Simulation summary

[r2SCAN] TiNb3NiCu3 in Pmm2: average bond length from Nb to its 14 closest atoms = 2.900 Å
[r2SCAN] Nb₅WPtAl in Pmm2: average bond length from Nb to its 14 closest atoms = 2.989 Å
[PBEsol] NbCr₅RuPd in Pmm2: average bond length from Nb to its 14 closest atoms = 2.741 Å